Compound & Symmetry & Case & Method & Remark & Result \\
\hline
lanthanum polonide & Fm-3m, no. 225 & - & r2SCAN-L & - & V/N 36.5 A^3/atom \\
TiPt2Se3Te3 & P3m1 & Bi substituting for Te (site 3 of 3), 1 in 12 & r2SCAN+rVV10 & doubtful: it includes the strain energy of another functional's geometry & substitution energy E$_{sub}$ 0.27 eV \\
L11 AgPd & R-3m, no. 166 & neutral antisite silver on the palladium sublattice (Ag$_{\mathrm{Pd}}$), 32-atom host supercell, Pd-rich regime & SevenNet-l3i5 (machine-learned potential) & - & E$_{f}$ 0.14 eV \\
CdPb$_{4}$SeS$_{2}$Te$_{2}$ & C2/m, no. 12 & - & HSE06 & - & computed band gap E$_{g}$ 1.09 eV \\